Calculated properties

A neutral vacancy on the sulfur sublattice (V_{S}) (next to 1 Cd, 1 Mg and 2 Zn) in Mg2CdZn3S6 (magnesium cadmium zinc sulfide) (space group Cm) (48-atom cell) was studied in r2SCAN0, where its calculated max. energy gap near E_F equals 4.070 eV and its calculated electronic gap between occupied and empty levels equals 4.070 eV.
The (110) surface of CsIF (space group I4/mmm) (6.2 Å film) was studied in HSE, where its EA equals 2.49 eV.
NbCr6Sn3Ge3 (niobium chromium tin germanide) (space group P3m1) was studied in r²SCAN, where its enthalpy of formation equals 0.26 eV/atom.
Within PET-OMAD-S (machine-learned potential), HgRbSbSe3 (space group P21/c) is found to have an enthalpy of formation of -0.53 eV/atom.
Within HSEsol, a (110)-oriented film of Al2Se3 (aluminum selenide) (about 7 Å thick, with S for the outermost Se) is found to have a calculated electronic band gap of 3.36 eV.
The (1 1 0) surface of Rh-Au-Ga compound RhAuGa3 (space group C2/m) (13.1 Å film) was studied in r2SCAN+D3(BJ), where its density of states N(E) averaged over approximately E_F ± 0.2 eV equals 0.322 states/eV per atom.
The (0 0 1) surface of Ir-Al compound Ir5Al6 (space group Immm) (19.0 Å film) was studied in GGA-PBEsol, where its surface formation energy equals 1.98 J m⁻².
The (1 0 1) surface of Ca-Ta-Ir compound CaTaIr (space group P4/nmm) (7.5 Å film) was studied in r²SCAN, where its surface formation energy equals 1.62 J m⁻².
Within r²SCAN, carbon-site silicon (Si_{C}) (next to 3 Ta and 3 Zr) in Zr2Ta2WC5 (zirconium tantalum tungsten carbide) (space group C2/m) (1 in 15) is found to have a cell length a of 5.609 Å, a b-axis lattice constant of 3.238 Å, a c of 13.33 Å, a mean distance between the dopant and its 6 nearest neighbours of 2.478 Å and a relative change in mean atomic volume of 3.303 %.
The (100) surface of CoVS3 (space group P21/m) (17.5 Å film) was studied in r²SCAN, where its calculated electronic band gap equals 0.00 eV.
Tellurium-site sulfur (S_{Te}) in Y6RhTe2 (yttrium rhodium telluride) (space group P31m) (1 in 6) was studied in r²SCAN, where its energy of substitution equals -0.08 eV.
Boron-site gallium (Ga_{B}) in W2B (tungsten boride) (space group I4/mcm) (1 in 8) was studied in r²SCAN, where its energy of substitution equals 2.37 eV.
Within HSE, the (10-10) surface of TiNbSi (titanium niobium silicide) (space group P-62m) (5.9 Å film) is found to have a work function φ of 3.87 eV.
Within GGA-PBEsol, the (0001) surface of Fe-Al compound Fe2Al (space group P-3m1) (12.7 Å film) is found to have a work function φ of 3.90 eV.
Zinc-site chromium (Cr_{Zn}) in ZnO (zinc oxide) (1 in 24) was studied in r²SCAN, where its cell length a equals 3.248 Å, its c equals 5.196 Å and its relative change in mean atomic volume equals 0.491 %.
Within r²SCAN, the Mg-Zr-Sc-Sn compound MgZrSc5Sn (space group Amm2) is found to have a mean interatomic distance between scandium and its 12 nearest neighbouring atoms of 3.205 Å.